BaAl2Ti2O8 [P-3], (10-11) surface, 12.3 Å film / r²SCAN / surface energy σ 0.85 J m⁻²
Ga2 Pt4 Sr1 [P4₂/mnm], (001) slab, film 6.0 angstroms in thickness / optB88-vdW (remark: doubtful: it includes the strain energy of another functional's geometry) / surface energy σ 1.61 J m⁻²
La6NO5 [C2/m], (010) surface, 16.3 Å film / MACE-MPA-0 (machine-learned potential) / surface energy σ 0.98 J m⁻²
Ca2 Mg1 Pt2 [Immm], (100) slab, film 4.3 angstroms in thickness / HSEsol (remark: doubtful: it includes the strain energy of another functional's geometry) / surface energy σ 1.00 J m⁻²